First-principles data

Within DFT-LDA, CrMoN$_2$ [P$\bar{6}$m2, #187] (lattice fixed to that of TiMoN$_2$) is found to have a net magnetic moment of 0.26 μB/atom.

WReS$_4$ [P$\bar{6}$m2, #187] (at p = 4.5 GPa) was studied in DFT (PBEsol), where its net magnetic moment equals 0.00 μB/atom.

Within hybrid DFT (HSE06), Cu$_2$TlSe$_2$O$_{10}$ [C2/m, #12] is found to have a net magnetic moment of 0.07 μB/atom.

magnesium chromite (MgCr$_2$O$_4$) [Fd$\bar{3}$m, #227] (uniaxially strained by -2.4% along [111]) was studied in SCAN (remark: not the ground state), where its net magnetic moment equals 0.86 μB/atom.